substitutional Ni on one Al site 4.7 Å below the Al-terminated θ-CuAl2(001) surface
functional: rev-vdW-DF2
height of Ni above the clean surface's top atoms: -4.64 Å
displacement of Ni from the lattice site: 0.13 Å
distance from Ni to the nearest Al: 2.47 Å
distance from Ni to the nearest Cu: 2.62 Å
Bader charge of Ni: -0.68 e
largest displacement of a host atom: 0.22 Å

substitutional Ni at the Co site 0.7 Å below the Si-terminated CoSi2(111) surface
functional: rev-vdW-DF2
height of Ni above the clean surface's top atoms: -0.65 Å
displacement of Ni from the lattice site: 0.03 Å
distance from Ni to the nearest Si: 2.32 Å
Bader charge of Ni: -0.90 e
largest displacement of a host atom: 0.05 Å

Ni_Si defect in the topmost plane of the Si-terminated (011) surface of IrSi, b < a < c setting
functional: rev-vdW-DF2
height of Ni above the clean surface's top atoms: 0.16 Å
displacement of Ni from the lattice site: 0.22 Å
distance from Ni to the nearest Si: 2.43 Å
distance from Ni to the nearest Ir: 2.48 Å
Bader charge of Ni: 0.13 e
largest displacement of a host atom: 0.17 Å

Cu(110) slab with a single Ni-for-Cu substitution at 3.7 Å depth
functional: rev-vdW-DF2
height of Ni above the clean surface's top atoms: -3.76 Å
displacement of Ni from the lattice site: 0.02 Å
distance from Ni to the nearest Cu: 2.53 Å
Bader charge of Ni: -0.08 e
largest displacement of a host atom: 0.03 Å